1. gas-phase ion-pair formation e⁻ + InMe(NHMe) → In(NHMe)⁺ + CH3⁻ + e⁻: PBE0-D3(BJ)//ωB97X-D3(BJ) (remark: not checked against measurements) thermochemical threshold energy at 0 K 8.06 eV
2. O atom elimination from RuO2H2 upon gas-phase electron capture to leave the Ru(O)H2⁻ anion: r2SCAN-D4//ωB97X-D3(BJ) (remark: not checked against measurements) thermochemical threshold energy at 0 K 4.11 eV
3. the gas-phase dissociative ionization e⁻ + RhCp(C2H4) → RhCp⁺ + C2H4 + 2 e⁻: PBE0-D3(BJ)//ωB97X-D3(BJ) (remark: not checked against measurements) thermochemical threshold energy at 0 K 8.39 eV
4. gas-phase dissociative ionization e⁻ + Zr(vinyl)(OMe)3 → Zr(vinyl)(OMe)2⁺ + OCH3 + 2 e⁻: PBE0-D3(BJ)//ωB97X-D3(BJ) (remark: not checked against measurements) thermochemical threshold energy at 0 K 10.46 eV
5. gas-phase dissociative electron attachment e⁻ + Ru(allyl)Br(CO) → RuBr(CO) + allyl⁻: r2SCAN-D4//ωB97X-D3(BJ) (remark: not checked against measurements; a ground state's spin is unsure) thermochemical threshold energy at 0 K 3.01 eV
6. electron-induced loss of a singly charged hydrogen cation from gas-phase ZrH4 leaving neutral ZrH3 and 2 free electrons: CCSD(T)//ωB97X-D3(BJ) (remark: not checked against measurements) thermochemical threshold energy at 0 K 16.68 eV
7. the gas-phase dissociative ionization e⁻ + IrCp(CO)2 → Ir(CO)2 + Cp⁺ + 2 e⁻: PBE0-D3(BJ)//ωB97X-D3(BJ) (remark: not checked against measurements) thermochemical threshold energy at 0 K 12.37 eV
8. loss of neutral AlCl on electron ionization of gaseous AlCl(NiPr2) to leave a rearranged NiPr2⁺ cation and 2 free electrons: r2SCAN-D4//ωB97X-D3(BJ) (remark: not checked against measurements) thermochemical threshold energy at 0 K 7.21 eV
9. gas-phase DI channel e⁻ + BH2Br → 2e⁻ + BH2⁺ + Br: B2GP-PLYP-D3(BJ)//ωB97X-D3(BJ) (remark: not checked against measurements) thermochemical threshold energy at 0 K 12.67 eV
10. the gas-phase dissociative electron attachment e⁻ + SiBr(NMe2)2 → Si(NMe2)2 + Br⁻: B2GP-PLYP-D3(BJ)//ωB97X-D3(BJ) (remark: not checked against measurements) thermochemical threshold energy at 0 K -0.99 eV
11. the gas-phase dissociative electron attachment e⁻ + TaF5(thf) → TaF4(thf)⁻ (as loosely held pieces) + F, thf: tetrahydrofuran: PBE0-D3(BJ)//ωB97X-D3(BJ) (remark: not checked against measurements) thermochemical threshold energy at 0 K 5.05 eV
12. I atom elimination from RuI(CO)2 upon gas-phase electron capture to leave the Ru(CO)2⁻ anion: r2SCAN-D4//ωB97X-D3(BJ) (remark: not checked against measurements) thermochemical threshold energy at 0 K 1.45 eV
13. gas-phase ion-pair formation e⁻ + OEt → MeCHO⁺ + H⁻ + e⁻, parent molecule: ethoxyl radical: ωB97M-V//ωB97X-D3(BJ) (remark: not checked against measurements; a structure keeps a stray imaginary mode) thermochemical threshold energy at 0 K 10.03 eV
14. polar dissociation of an isolated GeH2FCl molecule to GeH2Cl⁺ and F⁻ by electron impact: ωB97M-V//ωB97X-D3(BJ) (remark: not checked against measurements) thermochemical threshold energy at 0 K 9.96 eV
15. the gas-phase dissociative ionization e⁻ + ClF5 → ClF4⁺ + F + 2 e⁻: r2SCAN-D4//ωB97X-D3(BJ) (remark: not checked against measurements) thermochemical threshold energy at 0 K 13.03 eV
16. DEA reaction of an isolated Fe(NO) molecule yielding Fe⁻ and neutral NO: r2SCAN-D4//ωB97X-D3(BJ) (remark: not checked against measurements; a ground state's spin is unsure) thermochemical threshold energy at 0 K 1.46 eV